PBEsol gives SrRuSe3 (space group Imma) a cell volume per atom of 21.8 Å^3/atom.
LDA gives rhombohedral AuF₆Li (space group R3̄) a cell volume per atom of 10.6 Å^3/atom.
PBE predicts that tetragonal N₈Si₅Zr (space group I4̄) has a cell volume per atom of 10.7 Å^3/atom.
PBE gives tetragonal O₆Pb₂SnTi (space group P4/mmm) a cell volume per atom of 13.2 Å^3/atom.